DFT results

Mg3Ag4Ga [I4/mmm, No. 139] by r2SCAN → average QTAIM charge of Mg 1.57 e, average QTAIM charge of Ag -1.17 e, average QTAIM charge of Ga -0.04 e
Sr3Hg2Sb4 [C2/m, No. 12] by r2SCAN+rVV10 → average QTAIM charge of Sr 1.41 e, average QTAIM charge of Hg -0.38 e, average QTAIM charge of Sb -0.87 e
LiTl2UCl6 [P21/c, No. 14] by r2SCAN+U → average QTAIM charge of Li 0.92 e, average QTAIM charge of Tl 0.77 e, average QTAIM charge of U 2.12 e, average QTAIM charge of Cl -0.77 e
monazite-type strontium selenate by r2SCAN → average QTAIM charge of Sr 1.72 e, average QTAIM charge of Se 2.98 e, average QTAIM charge of O -1.17 e
YAg2Ga2 [P4/nmm, No. 129] by r2SCAN → average QTAIM charge of Y 1.73 e, average QTAIM charge of Ag -0.75 e, average QTAIM charge of Ga -0.12 e
Ca2HfO4 [Pbam] by r2SCAN → average QTAIM charge of Ca 1.56 e, average QTAIM charge of Hf 2.67 e, average QTAIM charge of O -1.45 e
RbMnRu2O8 [P-1, No. 2] by r2SCAN → average QTAIM charge of Rb 0.90 e, average QTAIM charge of Mn 1.88 e, average QTAIM charge of Ru 2.12 e, average QTAIM charge of O -0.88 e
MnAu5Zn6 [Immm] by r2SCAN → average QTAIM charge of Mn 0.76 e, average QTAIM charge of Au -0.72 e, average QTAIM charge of Zn 0.47 e
Ca5RhPd4 [P4/mmm, No. 123] by r2SCAN → average QTAIM charge of Ca 1.32 e, average QTAIM charge of Rh -1.38 e, average QTAIM charge of Pd -1.30 e
RhAg4Zn5 [P4/mmm, No. 123] by r2SCAN → average QTAIM charge of Rh -0.58 e, average QTAIM charge of Ag -0.27 e, average QTAIM charge of Zn 0.33 e
RbBaGaTe3 [Cmcm, No. 63] by r2SCAN+rVV10 → average QTAIM charge of Rb 0.80 e, average QTAIM charge of Ba 1.41 e, average QTAIM charge of Ga 0.62 e, average QTAIM charge of Te -0.94 e
TlCeHgTe3 [Cmcm] by r2SCAN+rVV10 → average QTAIM charge of Tl 0.53 e, average QTAIM charge of Ce 1.68 e, average QTAIM charge of Hg -0.02 e, average QTAIM charge of Te -0.73 e